rVV10 gives GeC (P2/m) a theoretical band gap of 0.00 eV.
r²SCAN+SOC gives Pt₄ZnAl₃(100) surface (I4/mmm, tetragonal) (4.0 Å slab) (remark: doubtful: it includes the strain energy of another functional's geometry) a surface energy of 1.69 J/m2.